First-principles data

Within r2SCAN, Ca3Ni3Cu [Cmcm] is found to have an interband ε2 (0.5 eV) of 41, an interband ε2 (0.75 eV) of 38, an interband ε2 (1 eV) of 31, an interband ε2 (1.25 eV) of 27, an interband ε2 (1.5 eV) of 20 and an interband ε2 (2 eV) of 15. Within r2SCAN, rhombohedral Ga1 Hf2 N1 [R-3m, #166] is found to have an interband ε2 (0.5 eV) of 26, an interband ε2 (0.75 eV) of 22, an interband ε2 (1 eV) of 25, an interband ε2 (1.25 eV) of 25, an interband ε2 (1.5 eV) of 28 and an interband ε2 (2 eV) of 23. tetragonal Hf1 Pd1 Zr2 [P4/mmm, #123] was studied in r2SCAN, where its interband ε2 (3 eV) equals 12 and its interband ε2 (5 eV) equals 9.4. tetragonal Ca2 Ga1 Pd5 Zn2 [P4/mbm, #127] was studied in r2SCAN, where its interband ε2 (3 eV) equals 7.9 and its interband ε2 (5 eV) equals 6.2. tetragonal Bi1 N1 Ni1 Sr2 [P4/mmm, #123] was studied in r2SCAN, where its interband ε2 (3 eV) equals 9.7 and its interband ε2 (5 eV) equals 5.8. Within r2SCAN, orthorhombic La2 Pd2 Pt1 [Immm, #71] is found to have an interband ε2 (0.5 eV) of 52, an interband ε2 (0.75 eV) of 23, an interband ε2 (1 eV) of 19, an interband ε2 (1.25 eV) of 19, an interband ε2 (1.5 eV) of 18 and an interband ε2 (2 eV) of 14. Within r2SCAN, monoclinic Ag4 Ba3 Sn2 [C2/m, #12] is found to have an interband ε2 (3 eV) of 5.3 and an interband ε2 (5 eV) of 5.1. orthorhombic Ba1 Hf2 N3 [Immm, #71] was studied in r2SCAN, where its interband ε2 (0.5 eV) equals 2.4, its interband ε2 (0.75 eV) equals 2.4, its interband ε2 (1 eV) equals 5.1, its interband ε2 (1.25 eV) equals 6.5, its interband ε2 (1.5 eV) equals 8.5 and its interband ε2 (2 eV) equals 3.9. Sr2Pd5Cu5 [Pmmm] was studied in r2SCAN, where its interband ε2 (3 eV) equals 11 and its interband ε2 (5 eV) equals 4.8. monoclinic Hf1 Pd1 Zn11 [C2/m, #12] was studied in r2SCAN, where its interband ε2 (3 eV) equals 22 and its interband ε2 (5 eV) equals 6.2. hexagonal C2 Ga1 S1 Sc4 [P-6m2, #187] was studied in r2SCAN, where its interband ε2 (0.5 eV) equals 3.2, its interband ε2 (0.75 eV) equals 7.9, its interband ε2 (1 eV) equals 11, its interband ε2 (1.25 eV) equals 19, its interband ε2 (1.5 eV) equals 13 and its interband ε2 (2 eV) equals 11. Within r2SCAN, hexagonal B4 La1 V1 [P6/mmm, #191] is found to have an interband ε2 (0.5 eV) of 37, an interband ε2 (0.75 eV) of 40, an interband ε2 (1 eV) of 41, an interband ε2 (1.25 eV) of 36, an interband ε2 (1.5 eV) of 32 and an interband ε2 (2 eV) of 35.